Simulation summary

With harmonic transition-state theory on RPBE//rev-vdW-DF2, we obtain for the reaction RhCl(CO)* → Rh(CO)* + Cl* on Rh(211) a log10 of the rate constant of the forward reaction in s⁻¹ at 200 °C of 12.3, a log10 of the rate constant of the forward reaction in s⁻¹ at 300 °C of 12.4, a log10 of the rate constant of the forward reaction in s⁻¹ at 400 °C of 12.6 and a log10 of the reverse rate constant in s⁻¹ at 300 °C, per site at unit coverages of 9.7.